Compound; System; Theory; Frequency at which the normalised accumulated lattice thermal conductivity reaches 50% [1/cm]; Frequency at which the normalised accumulated lattice thermal conductivity reaches 90% [1/cm]
infinite-layer CaCuO2; absolute temperature 300 K; r2SCAN; 140; 294